Calculated properties

[hybrid DFT (HSE06)] tetragonal Ca₆MoO₈ (space group I4/mmm), 1s core orbital of oxygen: E_B measured from E_VBM = 528.46 eV
[hybrid DFT (HSE06)] orthorhombic O₇STe₂ (space group Pmn2₁), 2p3/2 core orbital of sulfur: E_B measured from E_VBM = 165.41 eV
[hybrid DFT (HSE06)] monoclinic Cs₄O₄Sn (space group P2₁/c), 3d5/2 core orbital of tin: E_B measured from E_VBM = 480.69 eV
[r2SCAN+U] triclinic CrF₂MgO₈P₂V (space group P1̄), 1s core orbital of oxygen: E_B measured from E_VBM = 530.59 eV
[DFT (r2SCAN)] BiScUO6 (space group P-31c), Bi 4f core level, reference: bismuth, in space group 166: E_B measured from E_VBM = 157.53 eV, XPS binding energy shift = 0.53 eV, initial-state core-level shift = -0.67 eV, core-hole screening contribution to the binding energy shift = 1.20 eV
[hybrid DFT (HSE06)] monoclinic Ba₂N₃Ta (space group C2/c), 3d5/2 core orbital of barium: E_B measured from E_VBM = 774.38 eV
[DFT (r2SCAN)] cubic yttrium ruthenate (space group Fd3̄m), 3d core orbital of yttrium, reference: yttrium, in space group 194: E_B measured from E_VBM = 156.73 eV, XPS binding energy shift = 0.93 eV, initial-state core-level shift = -1.10 eV, core-hole screening contribution to the binding energy shift = 2.03 eV
[DFT (r2SCAN)] Ba2Bi2O5 (space group P21/c), O 1s core level, reference: IrO2, in space group 136: E_B measured from E_VBM = 528.00 eV, XPS binding energy shift = -2.00 eV, initial-state core-level shift = -2.96 eV, core-hole screening contribution to the binding energy shift = 0.96 eV
[DFT (r2SCAN)] orthorhombic AgCu₂PS₄ (space group Pmn2₁), 2p core orbital of sulfur, reference: 2H-TaS2, in space group 194: E_B measured from E_VBM = 162.47 eV, XPS binding energy shift = 1.66 eV, initial-state core-level shift = 1.13 eV, core-hole screening contribution to the binding energy shift = 0.53 eV
[r2SCAN+U] La3MoO7 (space group Pmn21), O 1s core level: E_B measured from E_VBM = 528.94 eV
[hybrid DFT (HSE06)] keutschite (AgAsCu₂S₄), 2p3/2 core orbital of copper: E_B measured from E_VBM = 929.60 eV
[DFT (r2SCAN)] rhombohedral AlGaO₃ (space group R32), 1s core orbital of oxygen, reference: IrO2, in space group 136: E_B measured from E_VBM = 528.51 eV, XPS binding energy shift = -1.49 eV, initial-state core-level shift = -3.74 eV, core-hole screening contribution to the binding energy shift = 2.25 eV
[hybrid DFT (HSE06)] orthorhombic LaFeO3 (space group Pnma), Fe 2p3/2 core level: E_B measured from E_VBM = 707.01 eV
[DFT (r2SCAN)] alpha-bismuth orthoniobate, 3d core orbital of niobium, reference: niobium, in space group 229: E_B measured from E_VBM = 204.58 eV, XPS binding energy shift = 2.28 eV, initial-state core-level shift = 0.61 eV, core-hole screening contribution to the binding energy shift = 1.67 eV
[hybrid DFT (HSE06)] high-temperature hexagonal barium aluminum oxide, 1s core orbital of oxygen: E_B measured from E_VBM = 526.79 eV
[DFT (r2SCAN)] orthorhombic O₈SnTi₃ (space group Immm), 1s core orbital of oxygen, reference: IrO2, in space group 136: E_B measured from E_VBM = 528.13 eV, XPS binding energy shift = -1.87 eV, initial-state core-level shift = -3.00 eV, core-hole screening contribution to the binding energy shift = 1.13 eV